Computed values

1. Ca2TiMnO6 (P4/mmm): LDA+U highest spin moment of any atom 2.752 Bohr magnetons
2. CdZnCl4 (C2/m), sheet, 1 layer: HSE06@PBE IP 8.88 eV
3. tetragonal Nb$_3$CN$_2$ (I4/mmm): LDA density of states within about 0.4 eV of the Fermi energy 0.454 states/eV per atom
4. triclinic Sn$_2$Zn$_4$SiGeN$_8$ (P1): r²SCAN mean bond length at the Ge site for 4-fold coordination 1.862 angstrom